Formula  Case  Functional  Remark  Result
Ti substituting for Al in amorphous Al2O3 sandwiched between Ru(0001) electrodes  2.3 angstrom from the electrode's outer atomic plane at interface no. 1, bonding partners 3 O and 2 Ru, 10.5×10¹³ per square centimetre  LAK  one site in one model; not checked against measurements  formation energy at the electrode's Fermi level (against hcp Ti and fcc Al) 0.12 eV
interstitial O in a stack of monoclinic HfO2(010) sandwiched between Mo(110) electrodes  in monoclinic HfO2, 6.2 Å from the outermost electrode plane at interface 1, 9.4×10¹³ cm⁻²  HSE06  one site in one model; the defect moves or rebonds away from this site; only one void was searched; not checked against measurements  formation energy with the electron reservoir at the electrode Fermi level and O2 molecules as the atomic reservoir -4.11 eV